ωB97X-D3(BJ) predicts that gaseous Zr(CH2SiMe3)Cl3 (name: trichloro(trimethylsilylmethyl)zirconium) has a zirconium–carbon distance (centre to ligand) of 2.141 Å, a zirconium–chlorine distance (centre to ligand) of 2.333 Å, a smallest C–Zr–Cl valence angle of 105 degrees, a largest angle subtended at Zr by C and Cl of 108 degrees, a Cl-Zr-Cl bond angle (min.) of 111 degrees and a largest Cl–Zr–Cl bond angle of 115 degrees.